Calculated properties

[PBEsol] Al adatom on the Lu-terminated C15 Al2Lu(100) surface, ideal cut, lowest-energy termination (remark: not checked against measurements; this ideal face wouldn't be stable in equilibrium): ΔEf^eff vs. stoichiometric bulk at 300 °C = 0.19 eV
[r2SCAN] amorphous indium gallium zinc oxide with an atomic ratio of In:Ga:Zn = 4:2:3, O atom (bonded to 1 In, 1 Ga and 2 Zn; 3.21 Å from the defect) at an O vacancy holding one H (charge -1; as H on metal; the missing O was bonded to 2 In and 2 Ga; nearest metals In at 1.5 Å, Zn at 1.7 Å, In at 2.3 Å, Ga at 2.8 Å and Ga at 3.7 Å) (remark: not checked against measurements; a learned potential made the glass; metals trap two of the electrons, and in HSE06 such forms are almost never as stable as charge +1; without the cell's charged background, about 0.2 eV higher per unit of positive charge; with the core hole its sign may differ): initial-state O 1s core-level shift (CLS) from the mean O binding energy in the defect-free film = 0.64 eV, ΔEB(O 1s, initial state) with respect to the same site in the defect-free cell = 0.18 eV
[r²SCAN ΔSCF on HSE06 geometries] Al2O3 on the cation-terminated In0.5Ga0.5As(001) surface, O atom (bonded to 1 Al at 1.82 Å, 1 Ga at 1.91 Å and 1 In at 2.25 Å; 0.8 Å into the amorphous Al2O3 from the interface) in a stack (remark: atoms' shifts narrowly missed their lab check; one small model of the interface; the alloy is an ordered stand-in): O 1s chemical shift from the average binding energy in the bulk-like region of the amorphous Al2O3 = -0.48 eV
[r²SCAN on r²SCAN+rVV10 geometries] a free-standing (110) film of 8 cation layers cut from polar orthorhombic (Pca21) HfO2, polar axis c, with 1 HCl taken up on each face per 36 Å² cell (remark: not checked against measurements; sensitive to the arrangement of H): magnitude of the vacuum-level step across the film = 0.00 eV
[harmonic transition-state theory on rev-vdW-DF2] the reaction HCOOH* → HCOO* + H* on Mo(110) precovered with 5.3 Br per nm², 1.12 nm² cell (remark: this method missed its lab check on clean surfaces' barriers; the layer rearranges into a higher form than its reference, and a lower one may exist): log10 k_fwd (s⁻¹) at 200 °C = 10.4, log10 k_fwd (s⁻¹) at 300 °C = 11.1, log10 k_fwd (s⁻¹) at 400 °C = 11.5, log10 of the reverse rate coefficient in s⁻¹ per surface site at 300 °C, for unit coverages of the reacting species = 0.5
[HSE06] orthorhombic tungsten cobalt boride (WCoB) (space group Pnma), r2SCAN structure, axes b < a < c: ρλ along the a axis at constant λ = 47.1 ×10⁻¹⁶ Ω m², resistivity–mean free path product for transport along b, constant-λ approximation = 27.5 ×10⁻¹⁶ Ω m², resistivity–mean free path product for transport along c, constant-λ approximation = 43.8 ×10⁻¹⁶ Ω m², constant-mean-free-path ρλ (harmonic mean over the three principal axes) = 37.3 ×10⁻¹⁶ Ω m²
[rev-vdW-DF2] solid Ga(C3H9As)I3 (C3H9As has SMILES C[As](C)C), molecular crystal, space group P-1: ρ = 3.223 g/cm3, lowest zone-center optical phonon frequency = 26 cm-1
[LAK ΔSCF on r²SCAN geometries] amorphous indium gallium zinc oxide with an atomic ratio of In:Ga:Zn = 5:1:6, Zn atom (neighbours O at 1.96, 1.99 and 2.01 Å; H at 1.75 Å; nearest metal Zn at 3.23 Å; 1.75 Å from the defect) at an O vacancy holding one H (charge +1; as H on metal; the missing O was bonded to 1 In, 1 Ga and 2 Zn; nearest metals Zn at 1.9 Å, In at 2.0 Å, Ga at 2.9 Å, Zn at 3.5 Å and Zn at 3.6 Å) (remark: not checked against measurements; a learned potential made the glass; includes a lasting rearrangement of the glass; without the cell's charged background, about 0.2 eV higher per unit of positive charge): XPS chemical shift ΔEb of the Zn 2p level relative to its mean in the defect-free film = 0.16 eV
[PBE0-D3(BJ)//ωB97X-D3(BJ)] the gas-phase dissociative ionization e⁻ + GeCl2(OiPr) → GeCl2⁺ + OiPr + 2 e⁻ (remark: not checked against measurements): 0 K thermochemical limit for the reaction = 11.76 eV
[r²SCAN-D4//ωB97X-D3(BJ)] dipolar dissociation (DD) channel e⁻ + GaFCl2 → Cl⁻ + [GaFCl]⁺ + e⁻ (gas phase) (remark: not checked against measurements): 0 K thermochemical limit for the reaction = 9.27 eV
[HISS] O vacancy with added NH near the interface of amorphous Al2O3 on amorphous InGaZnO4, 0.4 Å into the amorphous Al2O3 from interface 2 (remark: one site in one model; the passivant doesn't stay bonded at the defect; not checked against measurements): NH binding energy (positive = bound) vs. the free radical, charge state +1 before and after = 4.14 eV
[optB88-vdW//rev-vdW-DF2] Al(CH3CH(CH2)CH3)I(ad) dissociation to AlI(ad) + CH3CH(CH2)CH3(ad) over Al3Ti(110) with Al termination (remark: this method puts whole depositions too far uphill): reaction energy for separately adsorbed reactants and products = 0.49 eV
[ωB97X-D3(BJ)] gaseous Pd(allyl)H⁺, doublet, rearranged, cation of: (allyl)hydridopalladium: distance between the closest pair of palladium and carbon atoms = 2.186 Å
[r²SCAN-D4//ωB97X-D3(BJ)] reactant complex of the gas-phase ligand exchange RhCp(CO)2 + Al(CH3)3 → Rh(CH3)(CO)2 + Al(CH3)2Cp, singlet (remark: not checked against measurements): relative enthalpy ΔH at 298 K (isolated reactants taken as zero) = -51.1 kJ/mol
[PBE0-D3(BJ)//ωB97X-D3(BJ)] gaseous Ga(CH2Ph)Cl2, name: (benzyl)dichlorogallium (remark: not checked against measurements): AIE = 8.31 eV, adiabatic electron affinity = 1.42 eV, vertical detachment energy (VDE) of the anion = 2.55 eV
[r²SCAN+rVV10] bulk crystalline ZnO (space group P63mc), etch reaction ZnO(s) + 2 HCl(g) + TMEDA(g) → ZnCl2(TMEDA)(g) + H2O(g) (TMEDA = tetramethylethylenediamine): overall reaction energy per atom removed = -1.85 eV